Calculated properties

Q: What does r2SCAN + harmonic transition-state theory give for a dangling bond on a Ga atom back-bonded to two As and one O, near the interface between Al2O3 and GaAs(001) terminated by Ga (0.5 Å into the GaAs from interface 2, the lower cation-terminated (001) face of GaAs against Al2O3, total charge 0, reaction: Ga-H → bare Ga + H on a nearby anion) (remark: one path at one site in one model; only H's modes are counted; no tunnelling; not checked against measurements)?
A: The factor by which the forward reaction is faster with hydrogen than with deuterium at 125 °C is 2.1 and the factor by which the forward reaction is faster with hydrogen than with deuterium at 400 °C is 1.7.

Task: estimate the DFT-LDA result for Y-substituted wurtzite AlN (16.7% of all cation sites) with neighboring c-plane cation layers filled one by one (no applied stress, Al40Y8N48 supercell, polarity inversion in 48 f.u. via the lowest-energy unconstrained route found) (remark: not checked against measurements).
Answer: polarisation switching barrier 54.4 meV per formula unit

Q: What does r2SCAN+rVV10 give for the reaction Si2H6(g) → SiH3* + SiH3* (dissociative adsorption) at the two atoms of one dimer (bare Si and bare Si) on strained Si0.75Ge0.25(001)-(2×1):H, lattice-matched in plane to Si (−1.0%), with the reaction site excluded from the H coverage (slab model with a 2.36 nm² lateral cell) (remark: one random arrangement of the alloy)?
A: The Si-Si distance at the transition state (a bond that the reaction forms, shorter of two) is 2.56 Å, the Si-Si distance at the transition state (a bond that the reaction forms, longer of two) is 2.92 Å, the R(Si-Si) in the transition-state geometry, bond broken is 2.43 Å and the lower bound on the imaginary frequency of the transition state is 213 cm^-1.

Q: What does r2SCAN+rVV10//rev-vdW-DF2 give for dissociation of adsorbed Si2H6 into 2 adsorbed SiH3 on the Co/Si-terminated CoSi2(110) surface (remark: the same calculation in rev-vdW-DF2 missed its lab check; it probably has a faster way to split; no saddle was found on the path; a reactant or product has no intact minimum)?
A: The apparent activation energy along the proposed path, relative to the reactant in the gas phase is -0.28 eV.

Q: What does HISS give for a non-bridging O bonded to one Al near the a-Al2O3/1L MoS2 interface (0.3 Å into the amorphous Al2O3 from interface 2, Fermi level at the VBM of monolayer MoS2, against H2 molecules) (remark: one site in one model; includes a wider rearrangement of the stack; the carrier is trapped on other atoms nearby; not converged with the cell's size; not checked against measurements)?
A: The formation energy starting from the H-saturated site, charge state q = 0 is 2.67 eV.

Task: estimate the HSE06 hybrid DFT result for an O vacancy with added 2 H near the interface of amorphous Al2O3 on bixbyite In2O3(001) (4.7 Å into the bixbyite In2O3 from interface 1) (remark: one site in one model; shallow levels aren't counted; the passivant doesn't stay bonded at the defect).
Answer: most stable charge state for E_F at the bixbyite In2O3 VBM 4 e and energetically favored defect charge for a Fermi energy at the bottom of the bixbyite In2O3 conduction band 2 e

Q: What does PBE0-D3(BJ) on r2SCAN+rVV10 geometries give for one Xe atom in amorphous silicon oxycarbide with 9% C and no H (modelled as Si42C10O64) (at one cell's bottleneck, in a ring of 12 Si, 1 C and 11 O atoms, centred 2.75 Å from the nearest atom of the undisturbed glass, closest contact Xe to O 2.95 Å) (remark: not checked against measurements; the glass is a bond-switching model; the top is approximate, as no saddle converged)?
A: The E_TS − E_gas for permeation (TS: highest point of the easiest path through the glass, gas: free-gas reference state) is 0.23 eV and the energy barrier for diffusion along the easiest path through the glass (highest point minus lowest-energy site) is 0.67 eV.

Q: What does PBEsol ΔSCF on r2SCAN geometries give for substitutional aluminum on the gallium site paired with substitutional aluminum on the gallium site in InGaZnO4 (IGZO) [P2/m, monoclinic] (Ga and Zn ordered in rows, charge 0, atom: O with 2 Al at 1.83 Å and 1 Zn at 2.02 Å, 1.8 Å from the defect) (remark: such values missed their lab check)?
A: The O 1s binding energy shift with respect to the corresponding site in the pristine bulk is -0.08 eV and the O 1s core-level binding energy shift relative to the average over O sites in the perfect crystal is 0.18 eV.

Task: estimate the GGA-PBEsol result for the band of the Mo-Cl stretch of Cl bonded to Mo (mixed with the skeletal bend at Mo bonded to Cl, two O and Si; one mode per cell) at the reacting site after the step Si-H* + MoO2Cl2 → Si-MoO2Cl* + HCl on H-terminated Si(111) (one H per surface Si atom) (computational cell 1.2 nm² in area) (remark: the product may have lower forms).
Answer: wave number (harmonic) 438 cm^-1

Q: What does HSE06 hybrid DFT give for a vacancy on the oxygen sublattice paired with substitutional aluminum on the hafnium site in monoclinic hafnium oxide (charge 0, spin 1/2, on the O site with 3 Hf at a mean 2.08 Å, about C1 symmetry, nucleus: Hf with 6 O at 2.03 to 2.22 Å, with the most spin)?
A: The net spin within the atom's Voronoi cell is 0.323 electrons, the spin-up minus spin-down s occupation in the atom's PAW sphere is 0.006 electrons, the spin-up minus spin-down p occupation in the atom's PAW sphere is 0.009 electrons and the integrated d spin density inside the atomic PAW sphere is 0.139 electrons.

Task: estimate the r2SCAN+rVV10 result for SiMe3(OMe) adsorbed on Ru(0001), with a quarter layer of O in hcp hollows (2×2) (molecular adsorption, coverage 0.99 nm⁻²).
Answer: surface preparation energy (distortion to the adsorption geometry) 0.08 eV, deformation energy of the adsorbate 0.09 eV, adsorbate-slab interaction energy, excluding deformation energies -1.14 eV and non-local van der Waals contribution to the adsorption energy -0.61 eV

Task: estimate the HSE06 ΔSCF on r2SCAN+rVV10 geometries result for a Si atom (in C3H9Si; bonded to 3 C, and to N of the surface) of the adsorbed product of the step N-H* + SiMe3(NMe2) → N-SiMe3* + HNMe2 on α-cristobalite SiO2(101) surface with 4.9 NH2 groups per nm² (adsorbed at an areal density of 0.61/nm²) (remark: its lab check passed, but had no case like this; one of several forms of this termination; the surface is metastable, as it has a lower form; the product may have lower forms).
Answer: binding energy E_b of the silicon 2p3/2 level with respect to the vacuum level of the surface without adsorbates (calibrated to one measured line) 105.00 eV and ΔBE(Si 2p3/2) vs. the substrate peak -2.04 eV

Task: estimate the CCSD(T)//ωB97X-D3(BJ) result for dissociative electron capture by gaseous InF3 to give InF2⁻ and atomic fluorine (remark: not checked against measurements).
Answer: reaction threshold energy from thermochemistry at 0 K 1.21 eV

Task: estimate the r2SCAN meta-GGA result for an O dangling bond (backed by one Si) near the interface of SiO2 on the polar faces of 4H-SiC (3.3 Å into the amorphous SiO2 from interface 1, the Si face, (0001), of 4H-SiC against SiO2, total charge 0, reaction: O-H → bare O + H on a nearby anion) (remark: one path at one site in one model; not checked against measurements).
Answer: forward reaction barrier 2.61 eV

Q: What does r2SCAN+rVV10 give for an m-ZrO2 (100) slab in vacuum (P21/c, 6 cation layers) (2 O replaced by NH on each surface per 28 Å² cell) (remark: not checked against measurements)?
A: The effective coordination number (ECoN) of cation layer 1, counted from the surface (average of the two surfaces) is 5.7, the effective coordination number (ECoN) of cation layer 2, counted from the surface (average of the two surfaces) is 6.6 and the effective coordination number (ECoN) of cation layer 3, counted from the surface (average of the two surfaces) is 6.7.

Q: What does DD-RSH-CAM give for substitutional copper on the boron site in cubic boron nitride (remark: this method missed its lab check on levels)?
A: The PL FWHM (300 K, electron capture, initial charge 0) is 0.61 eV.